{"compound": "Zn4SeS3", "space_group": "P-43m", "system": "K on Zn's site, an ordered alloy", "method": "DD-RSH-CAM", "shortest K–S separation, defect charge +1 [angstrom]": 2.74, "displacement of K from the lattice site in charge state +1 [angstrom]": 1.67, "shortest K–S separation, defect charge 0 [angstrom]": 2.78, "displacement of K from the lattice site in charge state 0 [angstrom]": 0.40, "shortest K–S separation, defect charge -1 [angstrom]": 2.74, "displacement of K from the lattice site in charge state -1 [angstrom]": 0.33}
{"compound": "wurtzite AlN", "space_group": "No. 186", "system": "Na substituting for Al, net spin moment: 2 μB for charge 0, 1 μB for charge -1, metastable defect configuration for charge -1", "method": "DFT-HSE06", "acceptor ionization energy (0/-) [eV]": 1.38, "acceptor level (0/-) below Ec [eV]": 4.21}
{"compound": "aqueous-phase reaction of NH₂O⁻ with SiH₂(OH)-SiH₃ (Si cluster model) that breaks the Si-Si bond", "system": "3 additional explicit waters, etchant concentration 1 mol/L, associative mechanism, alternative to the lowest-energy path located", "method": "PBE0-D3(BJ)/SMD//B3LYP-D4", "remark": "this method missed its lab check", "Gibbs energy of activation at 25 °C taken as the largest increase from the reactants or any preceding minimum [kJ mol⁻¹]": 42.3}
{"compound": "α-cristobalite SiO₂(101) surface with 4.9 single silanol groups/nm²", "system": "reaction O-Ga(NMe2)2* + NH3 → O-Ga(NH2)(NMe2)* + HNMe2 (co-reactant's ligand exchange; following O-H* + Ga(NMe2)3 → O-Ga(NMe2)2* + HNMe2; the grafted Ga is bonded to one O and one OH of the surface), simulation cell of area 1.63 nm²", "method": "RPBE//r²SCAN+rVV10", "remark": "r2SCAN+rVV10 missed its lab check on barriers; a barrierless path may exist; a higher saddle may lie on the way; the path ends above the lowest product, and the step's own rise may be far lower; the saddle covers only a later part of the step", "effective barrier with desorption included (largest climb from any state to a later one along the reaction path) [eV]": 0.61}